{"formula": "non-crystalline In–Ga–Zn oxide with [In]:[Ga]:[Zn] = 2:2:1", "case": "O atom (neighbours Zn at 1.89 Å (which has 4 O), In at 2.03 Å (5 O), In at 2.17 Å (6 O)), defect-free, melt-quenched sample 6, broadened by 1 eV, energy scale aligned to the experimental peak of ZnO", "xc": "r2SCAN with a full core hole", "remark": "not checked against measurements; a learned potential made the glass", "maximum cross-section σ_max of the 1st of 3 O K-edge absorption peaks [Mb]": 0.78, "O K-edge XAS intensity at the top of peak 2 of 3 (as a cross section) [Mb]": 1.02, "σ_abs at the 3rd of 3 O K-edge peaks [Mb]": 0.44}